Computed values

La$_{3}$Pt$_{3}$InGaSn (Pm), under biaxial strain of -4.5% in the (100) plane by DFT-HSE06 → computed band gap 0.0 eV
BaAgPO$_{4}$ (I$\bar{4}$) by DFT-HSE06 → computed band gap 4.2 eV
Mo$_{4}$ZrSTe$_{9}$ (Cm) by DFT-HSE06 → computed band gap 0.0 eV
Ba$_{2}$TlSbO$_{6}$ (R$\bar{3}$) by DFT (LDA) → computed band gap 0.6 eV
AgRa$_{2}$ReO$_{6}$ (Fm$\bar{3}$m) by DFT-HSE06 → computed band gap 2.4 eV
Al$_{3}$In$_{3}$P$_{2}$N$_{3}$Sb (Pmm2) by MVS → computed band gap 0.0 eV
CuNiO$_{2}$ (C2/m), spin spiral with a rotation angle of 120° by DFT-HSE06 (remark: doubtful) → computed band gap 2.3 eV [experiment: CuNiO2 (phase not stated): band gap 2.4 eV (sol-gel film, grain size 115 nm)]
C$_{10}$H$_{8}$I$_{2}$N$_{2}$Pt (C2/c), pressure: 1.5 GPa by r2SCAN+D3(BJ)-ATM → computed band gap 1.7 eV
Na$_{3}$RhO$_{4}$ (I4/mmm) by DFT-PBEsol → computed band gap 0.0 eV
Ba$_{2}$AuCuBi$_{2}$ (P$\bar{6}$m2), pressure: 6 GPa by HSEsol → computed band gap 0.0 eV
Mn$_{4}$Ga$_{2}$GeC (P$\bar{3}$m1) by DFT-r2SCAN → computed band gap 0.0 eV
Mg2ZnBN3 (P63/mmc) by DFT-r2SCAN → computed band gap 1.3 eV
ScSb2O4Cl (P4/mmm), on the lattice of LuSb2O4Cl by HSE12 → computed band gap 2.1 eV
Zr$_{3}$Nb$_{3}$Ir$_{2}$ (Pmm2), constrained to the Ti$_{3}$Nb$_{3}$Ir$_{2}$ lattice by HISS → computed band gap 0.0 eV
PdAu$_{2}$F$_{5}$ (C2/m), uniaxially strained by +2% along [100], zero transverse strain by r2SCAN+D3(BJ) → computed band gap 0.0 eV
Sc$_{2}$O$_{3}$ (scandia) (C2/m), under +2.4% shear between [001] and [010] by DFT-HSE06 → computed band gap 5.5 eV [experiment: unstrained Sc2O3 (bixbyite, Ia-3): band gap 6.3 eV]